low-density a-InGaZnO₄ model with ρ = 4.75 g·cm⁻³, O atom (bonded to 2 In, 1 Ga and 1 Zn; 3.06 Å from the defect) at an O vacancy holding one H (charge +1; as H on metal; the missing O was bonded to 3 In; nearest metals In at 2.2 Å, In at 2.2 Å, In at 3.0 Å, Zn at 3.2 Å and In at 3.7 Å) by r2SCAN (remark: not checked against measurements; a learned potential made the glass; without the cell's charged background, about 0.2 eV higher per unit of positive charge; with the core hole its sign may differ) => initial-state O 1s core-level binding energy shift relative to the O average in the defect-free film 0.59 eV, change in the atom's initial-state O 1s binding energy on introducing the defect 0.04 eV
monoclinic HfO2 in P21/c, Ti on Hf's site, neutral, 1e20 defects/cm³ by HSE06 (partly with r2SCAN force constants) + T-matrix and Boltzmann transport (remark: the same calculation in r2SCAN missed its lab check; the host's anharmonic force constants fit less well than usual) => average phonon-defect scattering rate at 1.5 THz due to force-constant changes only 1.3 ns⁻¹, average phonon-defect scattering rate at 2 THz due to force-constant changes only 8.7 ns⁻¹, average phonon-defect scattering rate at 3 THz due to force-constant changes only 46 ns⁻¹, average phonon-defect scattering rate at 4 THz due to force-constant changes only 34 ns⁻¹, average phonon-defect scattering rate at 6 THz due to force-constant changes only 36 ns⁻¹, average phonon-defect scattering rate at 8 THz due to force-constant changes only 53 ns⁻¹
methylated amorphous SiO₂ with 2.8 × 10¹⁴ Si-CH₃/cm² and 1.4 × 10¹⁴ OH/cm² (SiOCH model), reaction O-H* + Ru(C6H6)(chd) → O-Ru(C6H6)(chd·H)* (Ru(C6H6)(chd) = (benzene)(1,3-cyclohexadiene)ruthenium) at a full inhibitor layer of (dimethylamino)trimethylsilane (bound by SiMe3(NMe2) + H* → SiC3H9* + C2H7N; 0.7 per nm²), A = 1.45 nm², P = 10 Pa by transition-state theory on optB88-vdW//r2SCAN+rVV10 (remark: not checked against measurements; one patch of a glass that a learned potential made; the product can fall back, so it assumes a further step that takes 1 s; the slab may have a lower form; with estimated vibrations) => log10 of the site-normalised net rate (s⁻¹) at 150 °C, parallel reactions not considered -12.7, log10 of the site-normalised net rate (s⁻¹) at 250 °C, parallel reactions not considered -13.2, log10 of the site-normalised net rate (s⁻¹) at 350 °C, parallel reactions not considered -13.6
Ru(0001) (one adatom), reaction RuCl2(PMe3)* + PMe3(g) → RuCl2(PMe3)2* at the added Ru atom (originally bonded to 3 Ru), 1.57 nm^2 surface supercell by r2SCAN+rVV10 (remark: not checked against measurements; a state may be metastable; its electronic state is in doubt) => reaction energy of the ligand uptake step -2.01 eV
(2×1) Si(100) with H on every dimer atom, one each, etch step (*Si)2(*SiH)SiH + CF2(g) → (*Si)2SiH-CF2-*SiH (CF2 inserting into the Si-Si dimer bond), 1.18 nm^2 surface supercell by rev-vdW-DF2//r2SCAN+rVV10 (remark: not checked against measurements) => E_ads before reaction (negative = bound) -0.15 eV, ΔE from the separated reactants to the product -2.41 eV
decomposition of the HF adsorbate to F and H adatoms on iridium (211) by harmonic transition-state theory on r2SCAN+rVV10//rev-vdW-DF2 (remark: the same calculation in rev-vdW-DF2 missed its lab check on barriers) => log10 of the forward rate coefficient in s⁻¹ at 200 °C 9.9, log10 of the forward rate coefficient in s⁻¹ at 300 °C 10.3, log10 of the forward rate coefficient in s⁻¹ at 400 °C 10.5, log10 of the backward rate constant in site⁻¹ s⁻¹ at 300 °C and unit coverages 1.9, base-10 logarithm of the reactive sticking coefficient at 300 °C -0.6
Mo(110) slab with a p(2×1) array of O adatoms in threefold-coordinated hollows (½ monolayer), surface O atom (bonded to 3 Mo, and to B of the adsorbate; 0.1 Å above the adsorbate-free surface's top heavy atom) beside intact adsorbed BF3, surface coverage 0.89 nm⁻² by r2SCAN ΔSCF on r2SCAN+rVV10 geometries (remark: its lab check passed, but had no case like this) => oxygen 1s electron binding energy below the Fermi level after calibration against a single experimental peak 531.18 eV
4H-silicon carbide, Si vacancy paired with C-site Cl, 4H polytype, charge +1, spin 1, on the hexagonal site of Si and the quasi-cubic site of C, about Cs symmetry, nucleus: C with 3 Si at 1.82 to 1.83 Å, 3.33 Å from the atom with the most spin by PBEsol on HSE06 geometries => isotropic ¹³C hyperfine coupling constant 44.7 MHz, ¹³C anisotropic hyperfine parameter b (A∥ = a + 2b) 17.6 MHz, atomic spin population (Voronoi partitioning) 0.418 electrons
non-crystalline Al₂O₃ with 7.2 surface OH groups per square nanometer, reaction O-H* + Ru(EtCp)2 → O-Ru(EtCp)* + EtCpH (Ru(EtCp)2 = bis(ethylcyclopentadienyl)ruthenium) at a full inhibitor layer of bis(dimethylamino)dimethylsilane (bound by SiMe2(NMe2)2 + H* → SiC4H12N* + C2H7N; 1.8 per nm²), less one molecule per cell,, A = 1.11 nm², P = 10 Pa by transition-state theory on rev-vdW-DF2//r2SCAN+rVV10 (remark: not checked against measurements; one patch of a glass that a learned potential made; the slab has a lower form; with estimated vibrations) => Arrhenius desorption energy E_des of the gaseous product, T = 250 °C 0.93 eV, lg(k_des/s⁻¹) for gaseous product desorption, T = 250 °C 11.3
freestanding ZrO₂ membrane with (101) faces and 8 cation layers, derived from the polar oIII polymorph (Pca2_1), polar axis c, each side gains 1 HCl for every 37 Å² cell, face names follow the film's polarization when cut by LDA on r2SCAN+rVV10 geometries (remark: not checked against measurements) => bulk energy difference ΔE, parent phase minus monoclinic (P21/c) phase 40.1 meV per cation